Simulation summary

HSE06 on r2SCAN geometries predicts that a Ga atom (neighbours O at 1.80, 1.81 and 1.90 Å; nearest metal Ga at 2.83 Å; 1.53 Å from the defect) with the most spin in its sphere at an O vacancy (charge +1; the missing O was bonded to 1 In and 2 Ga; nearest metals Ga at 1.5 Å, Ga at 1.7 Å, In at 2.4 Å, In at 3.4 Å and In at 3.7 Å) in melt-quenched amorphous InGaZnO4 (quench rate 270 K/ps) (remark: a learned potential made the glass; this form is never the stable one in HSE06) has a s contribution to the local spin moment in the PAW sphere of 0.069 electrons, a p contribution to the atom's net spin in its projector augmented-wave (PAW) sphere of 0.090 electrons and a net spin of d character in the atom's projector augmented-wave sphere of 0.010 electrons.